First-principles data

## Ba2PtAu3Ge4 in P-4m2
r2SCAN results
formation energy: -0.57 eV/atom

## VCrPbO5 in No. 15
r²SCAN+U results
energy above hull: 43 meV/atom
density: 6.11 g/cm³
formation energy with spin-orbit coupling: -2.107 eV/atom

## C18H26CuN4O4 in No. 2
r²SCAN+rVV10 results
other spins edge below the valence band top: 0.32 eV
other spins edge above the conduction band bottom: 1.42 eV

## NiRb2Cl5 in No. 107
r²SCAN+U+rVV10 results
electron density of states mass: 3.7 m_e
effective density of conduction states at 300 K: 1.8e+20 per cm³
distance to the conduction bottom of the other spin: 1.47 eV
hole mass: 2.2 m_e
hole density of states mass: 2.3 m_e
effective density of valence states at 300 K: 8.5e+19 per cm³

## Pu3K3TeS8 in No. 166
r²SCAN+rVV10 results
other spins edge below the valence band top: 1.28 eV
other spins edge above the conduction band bottom: 0.15 eV

## Y6Pd13Ga4 in Im-3m
r2SCAN results
volume: 18.5 Å³/atom

## K2LaAcO4 in P2/m
r2SCAN results
volume: 19.4 Å³/atom

## InNi5Sc12 in No. 71
r2SCAN results
resistivity times mean free path along worst axis: 38.5 ×10⁻¹⁶ Ω m²

## YCo2B2C in I4/mmm
r2SCAN results
reflectance (450 nm): 53 %
reflectance (550 nm): 58 %
reflectance (633 nm): 57 %
reflectance (650 nm): 56 %

## In4Sr3Ge4 in No. 71
r2SCAN results
electrons per atom (filled shells, Ge 4p): 3.2
band centre from the Fermi level (filled shells, Ge 4p): -2.67 eV

## AlVRh2 in No. 123
r2SCAN results
mean spins with what they induce (V): 1.05 μB

## Tl2TcI2Cl4 in C2/m
r²SCAN+rVV10 results
electron density of states mass: 1.8 m_e
effective density of conduction states at 300 K: 6.2e+19 per cm³
distance to the next conduction band of its spin: 0.08 eV
hole mass: 2.0 m_e
hole density of states mass: 3.9 m_e
effective density of valence states at 300 K: 1.9e+20 per cm³